Computed values

compound  symmetry  system  method  remark  result
monoclinic ZrO2  P21/c  Al on Zr's site next to Cl on O's site, charge +1, spin 1/2, on the O site with 3 Zr at a mean 2.09 Å, about C1 symmetry, nucleus: O with 3 Zr at 2.17 to 2.24 Å, with the most spin  r²SCAN on HSE06 geometries  this charge is never the stable one; in a test radical the isotropic part was over 25% off the all-electron value  isotropic ¹⁷O hyperfine coupling a -89.4 MHz; axial ¹⁷O hyperfine coupling b (A∥ = a + 2b) -109 MHz
monoclinic hafnium oxide  P2_1/c  Rh on the Hf site, charge 0, spin 1/2, about C1 symmetry, nucleus: O with 3 Hf at 2.08 to 2.13 Å, 2.67 Å from the atom with the most spin  DD-PBE0 on HSE06 geometries  -  isotropic ¹⁷O hyperfine coupling a -19.0 MHz; axial ¹⁷O hyperfine coupling b (A∥ = a + 2b) -10.7 MHz; quadrupole coupling eQVzz/h of ¹⁷O 0.99 MHz; net spin on the atom (in its Voronoi cell) 0.064 electrons
tetragonal strontium titanate  I4/mcm  Au on the Ti site, charge -2, spin 1/2, about C1 symmetry, nucleus: O with 1 Ti at 1.84 Å, 1 Au at 2.10 Å and 4 Sr at 2.59 to 2.97 Å, 2.1 Å from the atom with the most spin, mean of 4 alike  r²SCAN on HSE06 geometries  this charge is never the stable one; some of the distortion may be the host's own; in a test radical the isotropic part was over 25% off the all-electron value  isotropic ¹⁷O hyperfine coupling a -79.3 MHz; axial ¹⁷O hyperfine coupling b (A∥ = a + 2b) -14.4 MHz
alpha-alumina  R-3c  Y-Zn pair (Y(Al)–Zn(Al)), charge +2, spin 3/2, about C1 symmetry, nucleus: O with 3 Al at 1.87 to 2.01 Å, 4.75 Å from the atom with the most spin  PBEsol on HSE06 geometries  the ground state is unsure  isotropic ¹⁷O hyperfine coupling a -7.07 MHz; axial ¹⁷O hyperfine coupling b (A∥ = a + 2b) -24.7 MHz; quadrupole coupling eQVzz/h of ¹⁷O -7.09 MHz; net spin on the atom (in its Voronoi cell) 0.469 electrons
ordered Hf0.5Zr0.5O2  Pc  La-Si pair (La(Zr)–Si(Hf)), polar orthorhombic phase, Hf and Zr in alternate (001) planes, charge 0, spin 1/2, about C1 symmetry, nucleus: O with 1 Hf at 1.99 Å, 1 Zr at 2.05 Å and 1 O at 2.19 Å, with the most spin  hybrid DFT (HSE06)  a lower, rearranged state exists  isotropic ¹⁷O hyperfine coupling a -44.7 MHz; axial ¹⁷O hyperfine coupling b (A∥ = a + 2b) -95.8 MHz; quadrupole coupling eQVzz/h of ¹⁷O -10.2 MHz; field-gradient asymmetry η 0.33; net spin on the atom (in its Voronoi cell) 0.602 electrons; net s spin on the atom (in its PAW sphere) 0.010 electrons
rutile germanium dioxide  -  Co on the Ge site, charge -2, spin 3/2, about D2h symmetry, nucleus: O with 3 Ge at 1.87 to 1.90 Å, 4.46 Å from the atom with the most spin, mean of 8 alike  DD-PBE0 on HSE06 geometries  -  isotropic ¹⁷O hyperfine coupling a -0.54 MHz; axial ¹⁷O hyperfine coupling b (A∥ = a + 2b) -0.21 MHz; quadrupole coupling eQVzz/h of ¹⁷O 8.07 MHz; net spin on the atom (in its Voronoi cell) 0.002 electrons
bixbyite indium oxide  -  As on the O site, charge +2, spin 1/2, about C1 symmetry, nucleus: O with 4 In at 2.14 to 2.24 Å, 3.56 Å from the atom with the most spin  DD-PBE0 on HSE06 geometries  this charge is never the stable one  isotropic ¹⁷O hyperfine coupling a -12.0 MHz; axial ¹⁷O hyperfine coupling b (A∥ = a + 2b) -5.58 MHz; quadrupole coupling eQVzz/h of ¹⁷O 1.62 MHz; net spin on the atom (in its Voronoi cell) 0.037 electrons
alpha-quartz silica  -  S-Sn pair (S(O)–Sn(Si)), charge +3, spin 1/2, about C1 symmetry, nucleus: O with 1 S at 1.55 Å and 1 Si at 1.74 Å, 1.55 Å from the atom with the most spin  PBEsol on HSE06 geometries  -  isotropic ¹⁷O hyperfine coupling a -9.04 MHz; axial ¹⁷O hyperfine coupling b (A∥ = a + 2b) -26.5 MHz; quadrupole coupling eQVzz/h of ¹⁷O -7.91 MHz; net spin on the atom (in its Voronoi cell) 0.151 electrons
rutile (titanium dioxide)  -  Cr on the Ti site, charge +1, spin 1/2, about C1 symmetry, nucleus: O with 1 Cr at 1.84 Å and 2 Ti at 2.01 to 2.06 Å, 1.84 Å from the atom with the most spin  r²SCAN on HSE06 geometries  in a test radical the isotropic part was over 25% off the all-electron value  isotropic ¹⁷O hyperfine coupling a 1.72 MHz; axial ¹⁷O hyperfine coupling b (A∥ = a + 2b) -8.66 MHz
beta-Ga2O3  C2/m  Cl on O's site next to Mg on Ga's site, charge +1, spin 1/2, on the O site with 3 Ga at a mean 1.91 Å and the Ga site with 6 O at a mean 2.00 Å, about C1 symmetry, nucleus: O with 2 Ga at 1.92 to 2.09 Å and 1 Mg at 2.17 Å, with the most spin  DD-PBE0 on HSE06 geometries  -  isotropic ¹⁷O hyperfine coupling a -53.8 MHz; axial ¹⁷O hyperfine coupling b (A∥ = a + 2b) -131 MHz; quadrupole coupling eQVzz/h of ¹⁷O -14.2 MHz; net spin on the atom (in its Voronoi cell) 0.887 electrons
MgO  Fm-3m  F on O's site next to Sc on Mg's site, charge +1, spin 1/2, about C2v symmetry, nucleus: O with 6 Mg at 2.09 to 2.10 Å, 4.7 Å from the atom with the most spin, mean of 2 alike  DD-PBE0 on HSE06 geometries  -  isotropic ¹⁷O hyperfine coupling a -1.09 MHz; axial ¹⁷O hyperfine coupling b (A∥ = a + 2b) -0.19 MHz; quadrupole coupling eQVzz/h of ¹⁷O 0.17 MHz; net spin on the atom (in its Voronoi cell) 0.001 electrons
hafnon (hafnium silicate)  -  N-P pair (N(O)–P(Si)), charge -1, spin 1/2, about C1 symmetry, nucleus: O with 1 Si at 1.61 Å and 2 Hf at 2.18 to 2.19 Å, 2.19 Å from the atom with the most spin, the lower in isotropic coupling's size of 2 such  DD-PBE0 on HSE06 geometries  this charge is never the stable one  isotropic ¹⁷O hyperfine coupling a 7.51 MHz; axial ¹⁷O hyperfine coupling b (A∥ = a + 2b) -1.75 MHz; net spin on the atom (in its Voronoi cell) 0.047 electrons
cubic Y2O3  Ia-3  Hf on Y's site next to a vacancy of O, charge 0, spin 1/2, on the Y site with 6 O at a mean 2.28 Å, about C1 symmetry, nucleus: O with 4 Y at 2.23 to 2.29 Å, 4.51 Å from the atom with the most spin  PBEsol on HSE06 geometries  -  isotropic ¹⁷O hyperfine coupling a -6.73 MHz; axial ¹⁷O hyperfine coupling b (A∥ = a + 2b) -1.26 MHz; quadrupole coupling eQVzz/h of ¹⁷O 0.57 MHz; net spin on the atom (in its Voronoi cell) 0.032 electrons
zircon (ZrSiO4)  -  La-H pair (La(Zr)–H(i)), charge +1, spin 1/2, about C1 symmetry, nucleus: O with 1 Si at 1.68 Å, 1 Zr at 2.22 Å and 1 La at 2.58 Å, with the most spin  DD-PBE0 on HSE06 geometries  this charge is never the stable one  isotropic ¹⁷O hyperfine coupling a -60.3 MHz; axial ¹⁷O hyperfine coupling b (A∥ = a + 2b) -81.7 MHz; quadrupole coupling eQVzz/h of ¹⁷O -8.57 MHz; net spin on the atom (in its Voronoi cell) 0.512 electrons
rutile tin dioxide  -  Sb-vacancy pair (Sb(Sn)–V(Sn)), charge -2, spin 1/2, about C1 symmetry, nucleus: O with 2 Sn at 2.06 to 2.09 Å, with the most spin  hybrid DFT (HSE06)  not fully relaxed  isotropic ¹⁷O hyperfine coupling a -50.5 MHz; axial ¹⁷O hyperfine coupling b (A∥ = a + 2b) -133 MHz; quadrupole coupling eQVzz/h of ¹⁷O -14.2 MHz; field-gradient asymmetry η 0.69; net spin on the atom (in its Voronoi cell) 0.912 electrons; net s spin on the atom (in its PAW sphere) 0.013 electrons
diamond (carbon)  -  O-O pair (O(C)–O(C)), charge -1, spin 1/2, about Cs symmetry, nucleus: O with 2 C at 1.38 Å, part of the defect, 2.04 Å from the atom with the most spin  PBEsol on HSE06 geometries  -  isotropic ¹⁷O hyperfine coupling a -104 MHz; axial ¹⁷O hyperfine coupling b (A∥ = a + 2b) -13.8 MHz; quadrupole coupling eQVzz/h of ¹⁷O -12.2 MHz; net spin on the atom (in its Voronoi cell) 0.084 electrons